crystal & case & method & remark & result \\
\hline
4H-SiC(11-20)/SiO2 interface structure & Si atom (bonded to 4 C at 1.87 to 1.95 Å; 3.0 Å from the defect's centre; 3.8 Å into the 4H-SiC from the interface) at a Si vacancy (charge -1; spin moment 1 μB; 2.2 Å into the 4H-SiC from the interface) in a stack & r2SCAN ΔSCF on HSE06 geometries & atoms' shifts narrowly missed their lab check; one small model of the interface; the mean of any spin-split line; includes a wider rearrangement of the stack; atoms move off their sites; the frozen core made Si's shifts 12% too large in test molecules & Si 2p XPS peak shift toward higher binding energy relative to the mean line inside defect-free 4H-SiC -0.34 eV \\
SiO2 layer on the (111) surface of silicon & Si atom (bonded to 3 O at 1.62 to 1.64 Å and 1 Si at 2.45 Å; 1.3 Å from the defect's centre; 6.1 Å into the amorphous SiO2 from the other interface) at an O vacancy (charge 0; 5.6 Å into the amorphous SiO2 from the interface) in a stack & r2SCAN ΔSCF on HSE06 geometries & atoms' shifts narrowly missed their lab check; one small model of the interface; the frozen core made Si's shifts 12% too large in test molecules & Si 2p binding energy shift with respect to the same atom without the defect -0.78 eV \\